r2SCAN gives an O atom (bonded to 3 Ga; 3.46 Å from the defect) at an O vacancy (charge +2; the missing O was bonded to 3 Ga; nearest metals Ga at 1.9 Å, Ga at 2.2 Å, Ga at 2.8 Å, Ga at 3.0 Å and Ga at 3.3 Å) in amorphous indium gallium oxide with an atomic In:Ga ratio of 1:5 (remark: such values missed their lab check; a learned potential made the glass; includes a lasting rearrangement of the glass) a quadrupole coupling C_Q of ¹⁷O of 5.89 MHz and a field-gradient asymmetry η of 0.47.

r2SCAN predicts that the recoil ejection of SiF from the surface of F-substituted Cl:Si(100)-(2×1) (0.8 F/nm² replacing Cl, originally one Cl per dimer atom) (whole SiF group kicked along the outward surface normal, 3 Si–Si bonds to the surface, group's Si atom 1.95 Å below the topmost atom, 1.18 nm² cell, 0 K) (remark: Bader's method divides the host's own bonds unreliably) has a Bader charge of the kicked Si (before the kick) of 0.83 e and a mean Bader charge of the Si bonded to it (before the kick) of 0.26 e.